Simulation summary

## hexagonal BN, Mg_B-B_N complex, experimental lattice parameters, q = +2, S = 1/2, approximately Cs symmetry
DD-PBE0 on HSE06 geometries results
summed spin population Σρ(B): 0.74 electrons
summed spin population Σρ(Mg): 0.07 electrons
summed spin population Σρ(N): 0.20 electrons

## cubic diamond (C), Ge_C-B_C complex, spin-1/2 defect with charge 0 in a roughly C_3v configuration
HSE06 results
summed spin population Σρ(B): 0.29 electrons
summed spin population Σρ(C): 0.52 electrons
summed spin population Σρ(Ge): 0.19 electrons